Computed values

Compound; Space group; Functional; Remark; Result
gallium aluminum phosphide Ga4AlP5; #44; PBEsol; -; "hole mass (harmonic mean over directions) 0.234 m_e; shear modulus (Hill average) 51.37 GPa; Young's modulus (Hill average) 128.3 GPa; Poisson's ratio (Hill average) 0.249; Vickers hardness (empirical estimate) 7.756 GPa"
ZnAlPS; #160; LAK; -; hole mass (harmonic mean over directions) 0.415 m_e
rubidium potassium copper oxide Rb3KCu4O4; #44; PBEsol; doubtful; hole mass (harmonic mean over directions) 0.740 m_e
lithium aluminum gallium selenide Li2AlGaSe4; #82; SOGGA11; -; hole mass (harmonic mean over directions) 0.638 m_e
magnesium mercury zinc telluride Mg2Hg2ZnTe5; #160; PBEsol; -; "hole mass (harmonic mean over directions) 0.094 m_e; shear modulus (Hill average) 13.80 GPa; Young's modulus (Hill average) 37.17 GPa; elastic constant C11 63.34 GPa; elastic constant C12 31.48 GPa"
LiScPtSi; F-43m; r2SCAN; -; hole mass (harmonic mean over directions) 0.331 m_e
Al2SeSH2; #1; HSE06+D3(BJ); doubtful: the cell isn't fully relaxed; "hole mass (harmonic mean over directions) 2.498 m_e; shear modulus (Hill average) 13.57 GPa; Young's modulus (Hill average) 32.77 GPa; highest zone-centre vibration of the computed cell 4305 cm⁻¹; energy of mixing from AlSeH and AlSH in the P1 structure 2.581 meV/atom; Poisson's ratio (Hill average) 0.207"
BaPbNb2N2O4; #107; r2SCAN; -; "hole mass (harmonic mean over directions) 0.679 m_e; highest zone-centre vibration of the computed cell 923.2 cm⁻¹"
tungsten selenide WSe3; #57; HSE06; -; "hole mass (harmonic mean over directions) 0.863 m_e; highest zone-centre vibration of the computed cell 364.3 cm⁻¹"
Sn4SiS4Se6; #156; r2SCAN+D3(BJ); doubtful: two programs disagree under rVV10; hole mass (harmonic mean over directions) 0.585 m_e
PdGa2F6; Fm-3m; TASK; -; hole mass (harmonic mean over directions) 1.959 m_e
RbLiNa2SeS; #44; r2SCAN; -; hole mass (harmonic mean over directions) 0.925 m_e
CsRbThPbS4; #10; r2SCAN; -; "hole mass (harmonic mean over directions) 0.687 m_e; highest zone-centre vibration of the computed cell 288.6 cm⁻¹; energy of mixing from Rb2ThPbS4 and Cs2ThPbS4 in the P2/m structure -5.353 meV/atom"
K2Be2PAs; P-6m2; mTASK; -; hole mass (harmonic mean over directions) 0.364 m_e
Cu2ScInW4O16; #5; r2SCAN; -; "hole mass (harmonic mean over directions) 2.563 m_e; highest zone-centre vibration of the computed cell 870.2 cm⁻¹; energy of mixing from CuInW2O8 and CuScW2O8 in the C2/c structure 0.364 meV/atom"
potassium mercury selenide K2HgSe; #225; mBEEF; -; hole mass (harmonic mean over directions) 0.707 m_e
cesium gallium telluride CsGaTe2; #84; PBEsol; -; "hole mass (harmonic mean over directions) 1.734 m_e; shear modulus (Hill average) 3.03 GPa; Young's modulus (Hill average) 7.90 GPa; energy relative to the C2/c structure 43.77 meV/atom; Poisson's ratio (Hill average) 0.302"
SnHfSi2O7; #5; r2SCAN+D3(BJ)-ATM; doubtful; hole mass (harmonic mean over directions) 1.906 m_e
Ca2Mg2PAsI2; #10; N12; -; hole mass (harmonic mean over directions) 0.331 m_e
MgZn3SeTe2S; #6; WC; -; hole mass (harmonic mean over directions) 0.237 m_e
MgSiPAs; #24; PBEsol; -; "hole mass (harmonic mean over directions) 0.281 m_e; shear modulus (Hill average) 29.31 GPa; Young's modulus (Hill average) 76.93 GPa; Poisson's ratio (Hill average) 0.312; longitudinal speed of sound in a polycrystal 5.988 km/s"
TlGa3O4Cl4; #42; SCAN+rVV10; -; hole mass (harmonic mean over directions) 1.858 m_e
Bi4O4TeS; #65; r2SCAN; -; "hole mass (harmonic mean over directions) 0.483 m_e; highest zone-centre vibration of the computed cell 468.2 cm⁻¹"
In5P4Sb; #8; N12; doubtful: the gap is so narrow that the bands may be inverted; hole mass (harmonic mean over directions) 0.079 m_e
sodium lead cadmium chloride Na2PbCdCl6; #146; PBEsol; -; "hole mass (harmonic mean over directions) 1.581 m_e; shear modulus (Hill average) 9.35 GPa; Young's modulus (Hill average) 25.21 GPa; elastic constant C11 39.52 GPa; elastic constant C12 22.04 GPa"
XeCl2; #139; GLLB-SC; doubtful; hole mass (harmonic mean over directions) 8.215 m_e
Cs2NaAsBr5Cl; #107; r2SCAN-L; doubtful; hole mass (harmonic mean over directions) 1.989 m_e
Al3BSbAs3; #38; PBEsol; -; "hole mass (harmonic mean over directions) 0.224 m_e; shear modulus (Hill average) 44.93 GPa; Young's modulus (Hill average) 112.6 GPa; highest zone-centre vibration of the computed cell 541.6 cm⁻¹; energy of mixing from Al3BSb4 and Al3BAs4 in the Amm2 structure -46.64 meV/atom; Poisson's ratio (Hill average) 0.253"
Cs3RbTl2In2Te4; Pm; LDA; -; "hole mass (harmonic mean over directions) 0.756 m_e; energy of mixing from Cs2TlInTe2 and Rb2TlInTe2 in the Pm structure -1.342 meV/atom"
LaYSe4; C2/m; HSE06; doubtful; hole mass (harmonic mean over directions) 0.940 m_e
Cd2As3P; C2; r2SCAN; doubtful; hole mass (harmonic mean over directions) 0.219 m_e
H2InIBr4; #1; r2SCAN+D4; doubtful; hole mass (harmonic mean over directions) 1.895 m_e